{"formula": "C18H10F2N2O4", "sg": "P-1, No. 2", "xc": "r²SCAN+rVV10", "electron effective mass [electron masses]": 8.60}
{"formula": "Ba4CuInS6", "sg": "P2_1/c, No. 14", "xc": "HSE06 hybrid DFT", "calculated least direct gap [eV]": 2.49, "calculated band gap with spin-orbit coupling [eV]": 2.48}
{"formula": "C11H8ClN5O7", "sg": "P-1, No. 2", "xc": "r²SCAN+rVV10", "electron mass (at 15° from the normal to the ac plane) [m_e]": 1.6, "electron mass (at 13° from a) [m_e]": 11}
{"formula": "LaAlSe2", "sg": "Pm", "xc": "r2SCAN meta-GGA", "electrons per atom (filled shells, La 5d)": 2.0, "electrons per atom (filled shells, La 4f)": 0.2, "band centre from the valence band top (filled shells, La 4f) [eV]": -2.18, "electrons per atom (filled shells, Al 3p)": 1.6, "electrons per atom (filled shells, Se 4p)": 4.5, "band centre from the valence band top (filled shells, Se 4p) [eV]": -3.80}